MoSe6Sn2 (C2/m) by DFT (LDA) => net spin moment 0.00 μB/atom
VCo (Pm-3m), on the lattice of VRu by DFT (LDA) => net spin moment 0.93 μB/atom
Ta2SnVS8 (Pmm2) by HISS (remark: doubtful) => net spin moment 0.20 μB/atom
rhombohedral FeLaO3, -3% uniaxial deformation along [0001] by DFT (LDA) => net spin moment 0.77 μB/atom [lab value: unstrained FeLaO3 (orthorhombic perovskite, Pnma): saturation moment per atom = 0.0088 μB (single crystal, in a saturating field, weak ferromagnetic moment of canted antiferromagnet, bulk)]
RbIrF6 (R-3m) by DFT-PBEsol => net spin moment 0.25 μB/atom
EuSb2O4I (P4/mmm) by DFT-HSE06 => net spin moment 0.75 μB/atom
Ba2FeO6Ta (Fm-3m) by MN15-L (remark: not the ground state) => net spin moment 0.50 μB/atom
MoO2 (Fm-3m) by DFT-r2SCAN => net spin moment 0.67 μB/atom
Fe3N2 (I4/mmm), +1.5% uniaxial deformation along [100] by PBEsol+SOC (remark: not the ground state) => net spin moment 0.00 μB/atom
Ga2NiRh3 (P-3m1), +2.25% shear deformation between [0001] and [11-20] by DFT-PBEsol (remark: doubtful: two programs disagree under PBEsol) => net spin moment 0.15 μB/atom
PrPt5 (P6/mmm) by WC => net spin moment 0.30 μB/atom
FeMnPt2 (C2/m) by HISS (remark: doubtful: the cell isn't fully relaxed) => net spin moment 2.14 μB/atom